{"formula": "magnesium silver chloride MgAg₆Cl₈", "sg": "Fm3̄m, cubic", "case": "neutral missing silver atom, 30-atom host supercell", "xc": "DFT-PBEsol", "remark": "doubtful: the moment doesn't fit the electron count, so bands are partly filled on this k-mesh", "net spin moment of the cell [μB]": 0.506, "largest spin moment on one atom [μB]": 0.027}
{"formula": "SnBiSbTe4", "case": "neutral Te-on-Bi antisite in a sheet, 28-atom cell", "xc": "DFT-PBEsol", "remark": "doubtful: the moment doesn't fit the electron count, so bands are partly filled on this k-mesh", "net spin moment of the cell [μB]": 0.524, "largest spin moment on one atom [μB]": 0.177}
{"formula": "cubic perovskite KTO", "case": "neutral missing tantalum atom, 35-atom host supercell", "xc": "DFT-PBE", "net spin moment of the cell [μB]": 5, "largest spin moment on one atom [μB]": 0.401}
{"formula": "Mg2ZnSSe2", "sg": "I-4m2", "case": "As substituting for Zn, 20% As", "xc": "DFT-PBE", "net spin moment of the cell [μB]": 1, "largest spin moment on one atom [μB]": 0.309}
{"formula": "Al₇P₂As₅", "sg": "R3m, rhombohedral", "case": "tin-for-arsenic substitution (site 4 of 5), 1 of 15 replaced", "xc": "DFT (r2SCAN)", "remark": "doubtful: the moment doesn't fit the electron count, so bands are partly filled on this k-mesh", "net spin moment of the cell [μB]": 0.556, "largest spin moment on one atom [μB]": 0.069}
{"formula": "yttrium indium vanadium oxide YInV₂O₈", "sg": "I4̄, tetragonal", "case": "neutral missing oxygen atom (3-fold site), 24-atom host supercell", "xc": "DFT (r2SCAN)", "net spin moment of the cell [μB]": 2, "largest spin moment on one atom [μB]": 1.205}
{"formula": "titanium ruthenium niobium oxide TiRu₂NbO₈", "sg": "Cmmm, orthorhombic", "case": "neutral hydrogen interstitial, 24-atom host supercell", "xc": "hybrid DFT (HSE06)", "net spin moment of the cell [μB]": 5, "largest spin moment on one atom [μB]": 0.940}
{"formula": "zinc cadmium aluminum oxide ZnCdAl₄O₈", "sg": "F4̄3m, cubic", "case": "neutral cadmium-on-aluminum antisite defect, 28-atom host supercell", "xc": "DFT (r2SCAN)", "remark": "doubtful", "net spin moment of the cell [μB]": 1}
{"formula": "BaAlBO3F2", "sg": "P-62c", "case": "neutral Ba vacancy, 48-atom cell", "xc": "DFT (r2SCAN)", "net spin moment of the cell [μB]": 2, "largest spin moment on one atom [μB]": 0.157}
{"formula": "magnesium cadmium zinc oxide Mg₂CdZnO₄", "sg": "P4/mmm, tetragonal", "case": "nitrogen-for-oxygen substitution (next to 2 Cd and 4 Mg), 1 of 16 replaced", "xc": "r2SCAN+D3(BJ)-ATM", "remark": "doubtful: the moment doesn't fit the electron count, so bands are partly filled on this k-mesh", "net spin moment of the cell [μB]": 0.630, "largest spin moment on one atom [μB]": 0.263}
{"formula": "Ca2ZnP2", "sg": "I4/mmm", "case": "Na substituting for Ca, 1 in 10", "xc": "DFT-PBEsol", "remark": "doubtful", "net spin moment of the cell [μB]": 0.156, "largest spin moment on one atom [μB]": 0.012}
{"formula": "CrAsBr", "sg": "R3m, rhombohedral", "case": "neutral carbon interstitial, 24-atom host supercell", "xc": "WC", "net spin moment of the cell [μB]": 17.99, "largest spin moment on one atom [μB]": 2.196}